{"formula": "SiO2/Si0.75Ge0.25(110) system with the in-plane lattice parameter fixed to that of Si", "case": "O atom (bonded to 1 B at 1.36 Å and 1 Si at 1.62 Å with an angle of 130°; bonded to the added B; 5.2 Å into the amorphous SiO2 from the interface) at a Si dangling bond (backed by three O) with B in place of the Si (charge 0; 4.1 Å into the amorphous SiO2 from the interface) in a stack", "xc": "r2SCAN ΔSCF on HSE06 geometries", "remark": "atoms' shifts narrowly missed their lab check; one small model of the interface", "core-level O 1s binding-energy shift (relative to the mean line inside the amorphous SiO2 without the defect) [eV]": 0.12}